one Al adatom on freestanding perfect 1H-MoS2 monolayer with the in-plane lattice expanded by 2% biaxially, where it lands, in a periodic sheet of 81 atoms
functional: r2SCAN+rVV10
remark: the spin state depends on the k-mesh
E_HOMO vs. vacuum level on the side with the atom: -4.62 eV
LUMO level, with the atom-side vacuum level as zero: -4.54 eV

one Ru adatom on freestanding perfect 1H-WSe2 monolayer with the in-plane lattice expanded by 6% biaxially, where it lands, in a periodic sheet of 81 atoms
functional: HSE06+rVV10 on r2SCAN+rVV10 geometries
E_HOMO vs. vacuum level on the side with the atom: -5.08 eV
LUMO level, with the atom-side vacuum level as zero: -4.30 eV

InSe monolayer, free-standing, with one top-side Se point vacancy and one Li atom, where it lands from above, in a periodic sheet of 63 atoms
functional: r2SCAN+rVV10
E_HOMO vs. vacuum level on the side with the atom: -4.53 eV
LUMO level, with the atom-side vacuum level as zero: -4.05 eV

one Co atom on free-standing monolayer 1H-MoTe2 with two Te vacancies, one in each face and as close as they can be, where it lands, in a periodic sheet of 61 atoms
functional: r2SCAN+rVV10
E_HOMO vs. vacuum level on the side with the atom: -4.61 eV
LUMO level, with the atom-side vacuum level as zero: -4.02 eV

single Fe atom on free-standing ML h-BN with an B-rich 5-7 tilt grain boundary (B-B bonds, misorientation 21.8°), where it lands from above, in a periodic sheet of 96 atoms
functional: HSE06+rVV10 on r2SCAN+rVV10 geometries
remark: the cell has a second, opposite boundary
E_HOMO vs. vacuum level on the side with the atom: -4.10 eV
LUMO level, with the atom-side vacuum level as zero: -2.18 eV

Cu adatom on free-standing 1L 1H-MoS2 with a MoS6 nanopore (one Mo and all six S bonded to it absent), where it lands, in a periodic sheet of 74 atoms
functional: r2SCAN+rVV10
E_HOMO vs. vacuum level on the side with the atom: -5.85 eV
LUMO level, with the atom-side vacuum level as zero: -5.54 eV

one indium atom on an unsupported 1H-MoSe2 monolayer with two neighbouring columns of selenium removed, where it lands, in a periodic sheet of 77 atoms
functional: r2SCAN+rVV10
E_HOMO vs. vacuum level on the side with the atom: -5.02 eV
LUMO level, with the atom-side vacuum level as zero: -4.57 eV

one Y atom on free-standing monolayer h-BN with a single B vacancy whose 3 rim atoms are replaced by O, where it lands, in a periodic sheet of 71 atoms
functional: r2SCAN+rVV10
E_HOMO vs. vacuum level on the side with the atom: -3.14 eV
LUMO level, with the atom-side vacuum level as zero: -1.96 eV